crystal; space group; case; theory; result
WNi₁₂Ge₃; Im3̄m; interstitial C atom; GGA-PBEsol; "binding energy of one added C atom -1.68 eV; volume that one added C atom takes up 8.5 Å³; change of the cell's net moment with one C atom added 0.00 μB"
Rh₁₆(BO₃)₁₅(NO₃); R3; -; B3LYP; calculated band gap 2.72 eV
In₂ThSe₃; C2/m; -; r²SCAN+rVV10; formation energy -1.13 eV per atom
W₂Os₅SiB₂; P4/mbm; -; r²SCAN; volume 12.4 Å³ per atom
In32Sb2Te15S31; Pm; -; HSEsol; formation energy -0.53 eV per atom
RaBi₂Te₄; R3̄m; -; r²SCAN+rVV10; volume 38.0 Å³ per atom
La₃InB; Pm3̄m; compare: mixture; BEEF-vdW; "formation energy in BEEF-vdW -0.171 eV per atom; spread of the formation energy over BEEF-vdW's ensemble 0.100 eV per atom; spread of the energy above the mixture of its competing phases 71 meV per atom; share of the ensemble in which it lies below the mixture of its competing phases 0.00 %"
TiRuGe; Pnma; -; r²SCAN; "shear modulus 49 GPa; Young's modulus 136 GPa"